## TaMoPt2 [P4/mmm]
DFT-r2SCAN results
EFG Vzz (Ta): 5.04 ×10²¹ V/m²
magnitude of e²qQ/h at the Ta site: 386 MHz
highest Ta NQR frequency: 82.8 MHz
EFG Vzz (Mo): 1.42 ×10²¹ V/m²

## NaAuH3 [P-1]
r2SCAN+rVV10 results
EFG Vzz (Au): -87.7 ×10²¹ V/m²
quadrupole asymmetry parameter for gold: 0.02

## HfPd2Au2 [C2/m]
DFT-r2SCAN results
EFG Vzz (Hf): -4.27 ×10²¹ V/m²
magnitude of e²qQ/h at the Hf site: 348 MHz
highest Hf NQR frequency: 72.4 MHz

## VRhPt2 [P4/mmm]
DFT-r2SCAN results
EFG Vzz (Pt): -4.62 ×10²¹ V/m²
quadrupole asymmetry parameter for platinum: 0.29

## IrCu2 [C2/m]
DFT-r2SCAN results
EFG Vzz (Ir): 9.27 ×10²¹ V/m²
quadrupole asymmetry parameter for iridium: 0.83
magnitude of e²qQ/h at the Ir site: 183 MHz
highest Ir NQR frequency: 101 MHz

## Zr6Pd5Au [C2/m]
DFT-r2SCAN results
EFG Vzz (Au): -11.5 ×10²¹ V/m²
quadrupole asymmetry parameter for gold: 0.27
magnitude of e²qQ/h at the Au site: 153 MHz
highest Au NQR frequency: 77.3 MHz

## SrPtGaGe2 [I-4m2]
DFT-r2SCAN results
EFG Vzz (Pt): -8.67 ×10²¹ V/m²
quadrupole asymmetry parameter for platinum: 0.00

## Pt5GeSi [P4/mmm]
DFT-r2SCAN results
EFG Vzz (Si): 0.49 ×10²¹ V/m²

## HgZn2Cl6 [C2/c]
r2SCAN+rVV10 results
EFG Vzz (Hg): 20.6 ×10²¹ V/m²
quadrupole asymmetry parameter for mercury: 0.56
magnitude of e²qQ/h at the Hg site: 193 MHz
highest Hg NQR frequency: 101 MHz

## Y2Fe3Ir2B4 [Fmmm]
DFT-r2SCAN results
EFG Vzz (Ir): 21.1 ×10²¹ V/m²
quadrupole asymmetry parameter for iridium: 0.01
magnitude of e²qQ/h at the Ir site: 416 MHz
highest Ir NQR frequency: 208 MHz

## ScCoIr [Imma]
DFT-r2SCAN results
EFG Vzz (Ir): -30.8 ×10²¹ V/m²
quadrupole asymmetry parameter for iridium: 0.20
magnitude of e²qQ/h at the Ir site: 607 MHz
highest Ir NQR frequency: 306 MHz

## CsHg2VCl8 [P-1]
r2SCAN+rVV10 results
EFG Vzz (Hg): -29.4 ×10²¹ V/m²
quadrupole asymmetry parameter for mercury: 0.40

## Ca4AuZn3 [Pmm2]
DFT-r2SCAN results
EFG Vzz (Au): 15.9 ×10²¹ V/m²
quadrupole asymmetry parameter for gold: 0.89
magnitude of e²qQ/h at the Au site: 211 MHz
highest Au NQR frequency: 118 MHz

## SrIrSb2 [Cmcm]
r2SCAN+rVV10 results
EFG Vzz (Ir): -8.44 ×10²¹ V/m²
quadrupole asymmetry parameter for iridium: 0.17

## Sc5O2 [C2/c]
DFT-r2SCAN results
EFG Vzz (O): -0.52 ×10²¹ V/m²
quadrupole asymmetry parameter for oxygen: 0.62
magnitude of e²qQ/h at the O site: 0.322 MHz
highest O NQR frequency: 0.091 MHz

## SrCoIrO6 [P312]
r2SCAN+U results
EFG Vzz (Ir): 16.1 ×10²¹ V/m²
quadrupole asymmetry parameter for iridium: 0.67
magnitude of e²qQ/h at the Ir site: 317 MHz
highest Ir NQR frequency: 170 MHz

## Zr2AuC [Cmcm]
DFT-r2SCAN results
EFG Vzz (Au): 19.6 ×10²¹ V/m²
quadrupole asymmetry parameter for gold: 0.32
magnitude of e²qQ/h at the Au site: 260 MHz
highest Au NQR frequency: 132 MHz

## YRhPtSi2 [I-4m2]
DFT-r2SCAN results
EFG Vzz (Y): -0.63 ×10²¹ V/m²
EFG Vzz (Pt): -0.65 ×10²¹ V/m²
quadrupole asymmetry parameter for platinum: 0.00

## Ti2Ni5Pt [Pbam]
DFT-r2SCAN results
EFG Vzz (Pt): -13.9 ×10²¹ V/m²
quadrupole asymmetry parameter for platinum: 0.54

## V12PtGa3 [Pmmm]
DFT-r2SCAN results
EFG Vzz (Pt): -3.99 ×10²¹ V/m²
quadrupole asymmetry parameter for platinum: 0.72

## Ta5Au [Cmmm]
DFT-r2SCAN results
EFG Vzz (Au): -4.70 ×10²¹ V/m²
quadrupole asymmetry parameter for gold: 0.80
magnitude of e²qQ/h at the Au site: 62.1 MHz
highest Au NQR frequency: 34.2 MHz

## Cs2AuF6 [C2/m]
DFT-r2SCAN results
EFG Vzz (Au): -26.3 ×10²¹ V/m²
quadrupole asymmetry parameter for gold: 0.06

## Mg5PtAu2 [Pbam]
DFT-r2SCAN results
EFG Vzz (Pt): -5.82 ×10²¹ V/m²
quadrupole asymmetry parameter for platinum: 0.07
EFG Vzz (Au): 7.49 ×10²¹ V/m²
quadrupole asymmetry parameter for gold: 0.61
magnitude of e²qQ/h at the Au site: 99.0 MHz
highest Au NQR frequency: 52.5 MHz

## Sc4AuC2 [Cmcm]
DFT-r2SCAN results
EFG Vzz (Au): -9.02 ×10²¹ V/m²
quadrupole asymmetry parameter for gold: 0.83
magnitude of e²qQ/h at the Au site: 119 MHz
highest Au NQR frequency: 66.2 MHz

## FeIr4Ga3 [P4/mmm]
DFT-r2SCAN results
EFG Vzz (Ir): 2.69 ×10²¹ V/m²
quadrupole asymmetry parameter for iridium: 0.36
magnitude of e²qQ/h at the Ir site: 53.0 MHz
highest Ir NQR frequency: 27.1 MHz

## Na3AuH4 [Pmn2_1]
DFT-r2SCAN results
EFG Vzz (Au): -8.79 ×10²¹ V/m²
quadrupole asymmetry parameter for gold: 0.89
magnitude of e²qQ/h at the Au site: 116 MHz
highest Au NQR frequency: 65.3 MHz

## Ca3Ir2Zn [R-3c]
DFT-r2SCAN results
EFG Vzz (Ir): -20.0 ×10²¹ V/m²
quadrupole asymmetry parameter for iridium: 0.00

## Au4BiSb [F-43m]
DFT-r2SCAN results
EFG Vzz (Au): -27.9 ×10²¹ V/m²
quadrupole asymmetry parameter for gold: 0.00
magnitude of e²qQ/h at the Au site: 369 MHz
highest Au NQR frequency: 185 MHz

## YPt2In2 [P-3m1]
DFT-r2SCAN results
EFG Vzz (Pt): -3.96 ×10²¹ V/m²
quadrupole asymmetry parameter for platinum: 0.00

## Y2Au2GeSi [P3m1]
DFT-r2SCAN results
EFG Vzz (Ge): 1.57 ×10²¹ V/m²
magnitude of e²qQ/h at the Ge site: 7.45 MHz
highest Ge NQR frequency: 1.24 MHz

## AuBi [P6_3/mmc]
r2SCAN+rVV10 results
EFG Vzz (Au): -11.8 ×10²¹ V/m²
quadrupole asymmetry parameter for gold: 0.00
magnitude of e²qQ/h at the Au site: 156 MHz
highest Au NQR frequency: 78.2 MHz

## Ac2OsO6 [P2_1/c]
DFT-r2SCAN results
EFG Vzz (Os): -14.5 ×10²¹ V/m²
quadrupole asymmetry parameter for osmium: 0.89
magnitude of e²qQ/h at the Os site: 302 MHz
highest Os NQR frequency: 170 MHz